crystal, system, theory, remark, thermodynamic energy threshold E_thr at 0 K [eV]
gas-phase dissociative electron attachment e⁻ + NbF5(OMe2) → NbF5⁻ + Me2O, -, B2GP-PLYP-D3(BJ)//ωB97X-D3(BJ), not checked against measurements, -0.80
the gas-phase ion-pair formation e⁻ + MnCp(CO)2(NCMe) → Mn(CO)2(NCMe)⁺ (rearranged) + Cp⁻ + e⁻, NCMe: acetonitrile, r2SCAN-D4//ωB97X-D3(BJ), not checked against measurements, 8.36
gas-phase dissociative electron attachment e⁻ + Te(OH)(OtBu) → Te(OH)⁻ + OtBu, -, B2GP-PLYP-D3(BJ)//ωB97X-D3(BJ), not checked against measurements, 0.77
gas-phase dissociative electron attachment e⁻ + Se(NEt2)(OH) → Se(OH) + NEt2⁻, -, CCSD(T)//ωB97X-D3(BJ), not checked against measurements, 1.57
the gas-phase dissociative ionization e⁻ + InMe2(NMe2) → InMe2 + NMe2⁺ (rearranged) + 2 e⁻, -, B2GP-PLYP-D3(BJ)//ωB97X-D3(BJ), not checked against measurements, 8.46
gas-phase dissociative electron attachment e⁻ + SeMePh → SeMe⁻ + Ph, -, PBE0-D3(BJ)//ωB97X-D3(BJ), not checked against measurements, 1.48
electron-impact ion-pair formation from gas-phase MgCl(NiPr2) giving rearranged Mg(NiPr2)⁺ and Cl⁻, -, B2GP-PLYP-D3(BJ)//ωB97X-D3(BJ), not checked against measurements, 7.82
gas-phase dissociative ionization e⁻ + ZnMe(iBu) → ZnMe⁺ + iBu + 2 e⁻, -, CCSD(T)//ωB97X-D3(BJ), not checked against measurements, 10.39